Simulation summary

formula; case; method; remark; result
amorphous SiO2 with 4.1 OH per nm²; reaction O-H* + SiMe3(NEt2) → O-SiMe3* + HNEt2 (SiMe3(NEt2) = (diethylamino)trimethylsilane), 1.45 nm² cell, gas at 10 Pa; transition-state theory on r2SCAN+rVV10; "not checked against measurements; one patch of a glass that a learned potential made; the reference surface relaxed to a lower form; the slab has a lower form"; "E_A (Arrhenius) for volatile product desorption at 250 °C 0.43 eV; log10 A (s⁻¹) for desorption of the gaseous product at 250 °C 16.6; 250 °C desorption rate constant of the gaseous product, as log10(k/s⁻¹) 12.5"
gas-phase dissociative attachment (e + WO2(OH) → OH⁻ + WO2); -; ωB97M-V//ωB97X-D3(BJ); "not checked against measurements; spin-contaminated"; thermodynamic threshold (T = 0 K) 3.62 eV